CrNbO6Sr2 (C2/m), spins alternating (110) planes / HSE / largest spin moment on one atom: 2.773 μB
Ir2MnTa (P4/mmm), spins parallel / r²SCAN / largest spin moment on one atom: 3.433 μB
CaNi4O8Sr3 (Pm) / r²SCAN / largest spin moment on one atom: 1.636 μB
CrPS4, sheet / HSE / largest spin moment on one atom: 3.028 μB
Ba6Ni5O15 (R32), +2% biaxial strain in the (10-10) plane / GGA-PBEsol / largest spin moment on one atom: 1.475 μB / energy relative to the unstrained cell: 6.546 meV/atom / mean in-plane stress, positive in tension: 3.978 GPa
ClCr2ISe2 (Pmm2) / MVS / largest spin moment on one atom: 3.249 μB
MnPd5 (Amm2), -0.75% uniaxial strain along [100] / GGA-PBEsol (remark: doubtful: the result may have an error that comes from the set-up or the analysis) / largest spin moment on one atom: 3.905 μB
Co2Pt (C2/m), spins up-up-down-down / r2SCAN+SOC / largest spin moment on one atom: 1.886 μB / largest orbital moment on one atom, in size: 0.062 μB / energy relative to the parallel start: 238.8 meV per Co atom
Cl5CuFr2 (P4/mmm) / N12-SX / largest spin moment on one atom: 0.480 μB
Ba3FeO9Ta2 (P-3m1), +3% biaxial strain in the (0001) plane, other dimensions held / r²SCAN (remark: doubtful: the cells may be in different spin or electronic states, so their differences needn't come from the stated change) / largest spin moment on one atom: 3.642 μB / energy relative to the unstrained cell: 15.36 meV/atom / mean in-plane stress, positive in tension: 8.210 GPa
O7Si2VZr (C2), spins alternating (010) planes / HSE / largest spin moment on one atom: 2.663 μB
Ba3NiO4 (R-3c), -0.5% biaxial strain in the (0001) plane / HSE / largest spin moment on one atom: 1.474 μB